DFT results

Calculations on the reaction Ru(tmm)(CO)3 → Ru(tmm)(CO)2* + CO (Ru(tmm)(CO)3 = tricarbonyl(trimethylenemethane)ruthenium) at a full inhibitor layer of hexafluoroacetylacetone (enol) (bound by Hhfac + NH2* → C5HO2F6* + NH3; 1.7 per nm²) on a-Si₃N₄ with an areal density of 4.3 per nm² for NH₂ and 4.3 per nm² for NH (1.16 nm² cell, gas at 10 Pa) with transition-state theory on r2SCAN+rVV10 (remark: not checked against measurements; an unconfirmed saddle; its edge-sharing tetrahedra may be unusually reactive; one patch of a glass that a learned potential made; the slab has a lower form; with estimated vibrations) yield a log10 of the net rate per site in s⁻¹ at 150 °C, ignoring competing reactions of -24.1, a log10 of the net rate per site in s⁻¹ at 250 °C, ignoring competing reactions of -19.5 and a log10 of the net rate per site in s⁻¹ at 350 °C, ignoring competing reactions of -16.4.

Calculations on the reaction C4H10N* → C4H9* + HN* at a full inhibitor layer of butylamine (bound by BuNH2 → C4H10N* + ½ H2; 6.1 per nm²) on pristine Cu(111) (1.48 nm² cell) with transition-state theory on r2SCAN+rVV10 (remark: this method missed its lab check on layers' densities and losses; the product can fall back, so it assumes a further step that takes 1 s; the products may lie far above their lowest places; with estimated vibrations) yield a log10 of the net rate per site in s⁻¹ at 150 °C, ignoring competing reactions of -16.6, a log10 of the net rate per site in s⁻¹ at 250 °C, ignoring competing reactions of -13.4, a log10 of the net rate per site in s⁻¹ at 350 °C, ignoring competing reactions of -11.3 and a log10 of the net rate per site in s⁻¹ at 450 °C, ignoring competing reactions of -9.7.